Calculated properties

| Compound | Symmetry | Case | Theory | Remark | Result |
|---|---|---|---|---|---|
| beryllium mercury zinc sulfide (Be2Hg2ZnS5) | I-4m2 | - | r²SCAN | - | average volume per atom 19.6 Å3/atom |
| B7N4P3 | I-4m2 | at 4.5 GPa | r²SCAN | - | volume change -1.686 % |
| HfRuIrAl | F-43m | +1% uniaxial strain along [111] | GGA-PBEsol | without LO-TO splitting | maximum zone-center phonon frequency (no LO-TO splitting) 285 cm⁻¹ |
| yttrium scandium indium telluride (YSc2In3Te6) | C2/m | - | DFT-LDA | doubtful: it includes the strain energy of another functional's geometry | ΔEf -0.84 eV/atom |
| Ta-Nb-Ni compound TaNbNi2 | P4/mmm | - | PET-OMAD-S (machine-learned potential) | - | average volume per atom 13.9 Å3/atom |
| cobalt hafnium silicide (Co2HfSi2) | I4/mmm | +3% biaxial strain in the (100) plane | GGA-PBEsol | - | average volume per atom 13.4 Å3/atom |
| TlSe-type InGaTe2 | I4/mcm | -2% biaxial strain in the (110) plane | HISS | - | average volume per atom 29.8 Å3/atom |
| beryllium magnesium selenide (BeMg4Se5) | I-4 | - | optB88-vdW | doubtful: it includes the strain energy of another functional's geometry | ΔEf -1.25 eV/atom |